Calculated properties

## Sc2PSb (P4/mmm, tetragonal)
MACE-MPA-0 (machine-learned potential) results
elastic constant C44: 36.46 GPa
Poisson's ratio (Hill average): 0.235
longitudinal speed of sound in a polycrystal: 5.566 km/s
transverse speed of sound in a polycrystal: 3.276 km/s
elastic Debye temperature: 384.0 K